Computed values

| compound | symmetry | theory | remark | result |
|---|---|---|---|---|
| Co2NiPd8 | C2/m, monoclinic | DFT (r2SCAN) | - | heat of formation 0.0 eV per atom |
| KFeH4P4O14 | P-1 | r²SCAN+U+rVV10 shifted to the HSE06 gap | - | direct optical absorption onset E_onset at 1 μm⁻¹ 4.44 eV; calculated energy difference ΔE (absorption onset minus band gap) 0.05 eV; direct optical absorption onset E_onset at 10 μm⁻¹ 4.73 eV; α_direct at λ = 589 nm 0.00 per μm; maximum theoretical PV efficiency for a 0.5-micrometer-thick absorber (direct absorption only) 0.0 % |
| Ba2SeS | R3m, rhombohedral | r²SCAN+rVV10 | - | heat of formation -2.3 eV per atom |
| HfTiMnIn | P4mm, tetragonal | DFT (r2SCAN) | - | modulus of rigidity (G) 49.5 GPa; Young's modulus (Y) 126 GPa; Poisson's ratio (μ) 0.28; mass density 9.07 g/cc; hydrostatic bulk modulus 93.1 GPa; universal elastic anisotropy index 0.26 |
| HfCu2 | P6/mmm, hexagonal | DFT (r2SCAN) | metallic, and in good metals electrons carry most of the heat | B/G 2.57; longitudinal wave speed c_L 4.33 km s⁻¹; shear wave velocity 2.19 km s⁻¹; average sound speed v_avg 2.46 km s⁻¹; Debye temperature T_D 298 K; theoretical minimum κ_L 0.81 W m⁻¹ K⁻¹ |
| EuAu2AlSi | P4/nmm, tetragonal | DFT (r2SCAN) | - | product of resistivity and electron mean free path along the least favourable axis 18.8 ×10⁻¹⁶ Ω m² |
| Ba2RhPd3Sb4 | P-4m2 | DFT (r2SCAN) | - | N(E_F) including spin-orbit coupling 0.56 per eV per atom |
| PdPtAuBi | F-43m, cubic | DFT (r2SCAN) | - | Pd 4d orbital occupancy per atom 9.4; centroid of the occupied Pd 4d PDOS (E_F = 0) -2.64 eV; Pt 5d orbital occupancy per atom 9.2; centroid of the occupied Pt 5d PDOS (E_F = 0) -2.90 eV; Au 5d orbital occupancy per atom 9.7; centroid of the occupied Au 5d PDOS (E_F = 0) -4.33 eV |
| Hf2RhPt5 | Pbam, orthorhombic | DFT (r2SCAN) | - | Drude plasma frequency 3.33 eV; rms electron group velocity at E_F 3.85 ×10⁵ m/s; bulk resistivity × electron mean free path 20.9 ×10⁻¹⁶ Ω m²; plasma frequency along the direction where it is lowest 3.25 eV; maximum Drude plasma frequency 3.45 eV; resistivity scaling figure of merit ρλ for the best axis 19.8 ×10⁻¹⁶ Ω m² |
| Cs2TiI4 | Fmmm, orthorhombic | r²SCAN+U+rVV10 | - | E_above_hull 34 meV/atom; mass density 4.30 g/cc; formation enthalpy with spin-orbit coupling -1.435 eV per atom |
| Ni2PdF8 | C2/m, monoclinic | r²SCAN+U | - | mean Bader charge on nickel atoms 1.54 e; mean Bader charge on palladium atoms 1.91 e; mean Bader charge on fluorine atoms -0.62 e |
| W2Pd3Pt4 | C2/m, monoclinic | DFT (r2SCAN) | - | elastic stiffness constant C44 151 GPa; elastic stiffness constant C55 100 GPa; elastic stiffness constant C66 162 GPa; elastic stiffness constant C15 30.6 GPa; elastic stiffness constant C25 -3.5 GPa; elastic stiffness constant C35 -35.3 GPa |
| Ta2Ni3Pd4 | C2/m, monoclinic | DFT (r2SCAN) | - | Ta 5d PDOS at E_F (states/eV/Ta atom) 0.67; Ni 3d PDOS at E_F (states/eV/Ni atom) 0.60; Pd 4d PDOS at E_F (states/eV/Pd atom) 0.19 |
| Ba2Y2CuPtO8 | Pnma | DFT (r2SCAN) | - | b-axis hole mass m_h,b 3.0 m_e |
| LaPd4Sn2 | I4/mcm, tetragonal | DFT (r2SCAN) | - | modulus of rigidity (G) 24.1 GPa; Young's modulus (Y) 67.8 GPa; Poisson's ratio (μ) 0.41; mass density 9.51 g/cc; hydrostatic bulk modulus 123 GPa; universal elastic anisotropy index 1.1 |
| monoclinic BaBiO3 | C2/m | r²SCAN + spin-orbit coupling | - | SOC-induced valence-band spin splitting 0.00 meV; spin-splitting parameter α of the valence band 0.00 eV Å; conduction-band spin splitting 0.00 meV; conduction band spin splitting parameter α_c 0.00 eV Å |
| La4As3F | Cmmm, orthorhombic | r²SCAN+rVV10 | - | elastic stiffness constant C44 28.4 GPa; elastic stiffness constant C55 52.5 GPa; elastic stiffness constant C66 25.4 GPa |
| LiMgGe | Pmmn, orthorhombic | DFT (r2SCAN) | - | CIE 1976 lightness 73; CIELAB a* 6; CIELAB b* -10; CIELAB chroma 11 |
| YSc2Mg | Immm | DFT (r2SCAN) | - | V_zz(Mg) -0.28 ×10²¹ V/m²; (V_xx − V_yy)/V_zz at the Mg site 0.42; absolute value of eQV_zz/h at the magnesium nucleus 1.35 MHz; max. NQR freq. (Mg) 0.391 MHz |
| La3MgNi3 | Cmcm, orthorhombic | DFT (r2SCAN) | - | spectral reflectance R(λ) at 450 nm 58 %; spectral reflectance R(λ) at 550 nm 58 %; spectral reflectance R(λ) at 633 nm 56 %; spectral reflectance R(λ) at 650 nm 56 % |
| C12H12Cu2O4S4 | P21/c | r²SCAN+rVV10 | - | O 2p orbital occupancy per atom 4.7; mean energy of the filled oxygen 2p states measured from the valence band edge -4.86 eV; S 3p orbital occupancy per atom 3.9; mean energy of the filled sulfur 3p states measured from the valence band edge -4.46 eV |
| MnNbPdSe4 | Cm | DFT (r2SCAN) | - | Mn 3d PDOS at E_F (states/eV/Mn atom) 0.23; Pd 4d PDOS at E_F (states/eV/Pd atom) 0.64; Nb 4d PDOS at E_F (states/eV/Nb atom) 0.85; Se 4p PDOS at E_F (states/eV/Se atom) 0.35 |
| Sc9HfIn2 | P4/mmm, tetragonal | DFT (r2SCAN) | - | mean Bader charge on scandium atoms 0.86 e; mean Bader charge on hafnium atoms -2.73 e; mean Bader charge on indium atoms -2.36 e |
| Zr8N5 | P-4m2, tetragonal | DFT (r2SCAN) | - | modulus of rigidity (G) 85.8 GPa; Young's modulus (Y) 224 GPa; Poisson's ratio (μ) 0.31; mass density 6.82 g/cc; hydrostatic bulk modulus 192 GPa; universal elastic anisotropy index 0.54 |